Simulation summary

r2SCAN+U+rVV10 gives monoclinic NpCu3Rb2F12 in C2, monoclinic a V/N of 15 Å³ per atom.
r2SCAN+rVV10 gives monoclinic C14H11ClN2O4S in P2_1, monoclinic a V/N of 10 Å³ per atom.